Simulation summary

Calculations on NiCuAl2 in P4/mmm, No. 123 with r2SCAN yield a lowest Γ-point phonon frequency excluding acoustic modes (imaginary reported as negative) of 101.4 cm⁻¹.